{"compound": "LiCuZrS₃", "space_group": "P2₁/m", "method": "r²SCAN", "electronic permittivity": 7.51}
{"compound": "wurtzite cadmium telluride", "space_group": "P6₃mc", "method": "r²SCAN", "electronic permittivity": 7.31, "lowest optical vibration at Γ [cm⁻¹]": 28, "highest vibration at Γ, with the longitudinal shift [cm⁻¹]": 163, "mean frequency of the polar vibrations [cm⁻¹]": 136, "experimental value": "CdTe (zincblende, F-43m): electronic permittivity = 7.2 (300 K)"}
{"compound": "Ra2SrHf3O9", "space_group": "P21/c", "method": "r²SCAN", "electronic permittivity": 4.30, "lowest optical vibration at Γ [cm⁻¹]": 34, "highest vibration at Γ, with the longitudinal shift [cm⁻¹]": 811, "mean frequency of the polar vibrations [cm⁻¹]": 89}
{"compound": "tungsten disulfide", "space_group": "P31m", "method": "r²SCAN", "electronic permittivity": 17.98, "experimental value": "WS2 (3R, R3m): electronic permittivity = 6.8 (along c, from reflectance at 0.83 um, at liquid-nitrogen temperature)"}
{"compound": "gamma-copper(I) iodide", "method": "r²SCAN", "electronic permittivity": 5.76, "experimental value": "electronic permittivity = 5.5 (optical dielectric constant)"}
{"compound": "TaO₂I", "space_group": "Cmcm", "method": "r²SCAN", "electronic permittivity": 5.52}
{"compound": "SrZn₂P₂", "space_group": "P-3m1", "method": "r²SCAN", "electronic permittivity": 9.55}
{"compound": "NaTmTi₂O₆", "space_group": "Pmn2₁", "method": "r²SCAN", "electronic permittivity": 5.52}